Simulation summary

[BEEF-vdW] In2Al3As3Sb2 in Imm2, P substituting for Sb (next to 4 Al), 1 in 10 (remark: doubtful: it includes the strain energy of another functional's geometry): ΔE_sub = -0.81 eV
[r2SCAN+SOC] cubic Nb6RhAu in Pm-3, no. 200, Pt_Au center, substituted fraction x = 1/4: ΔE_sub = -1.18 eV
[SCAN] Pt2Al3 in P-3m1, In substituting for Al (6-fold site), 1 in 27 (remark: doubtful: it includes the strain energy of another functional's geometry): ΔE_sub = 1.81 eV
[LDA] Ba3Mn2WO9 in P-3m1, Pt substituting for Mn, 1 in 4 (remark: doubtful: it includes the strain energy of another functional's geometry): ΔE_sub = 3.77 eV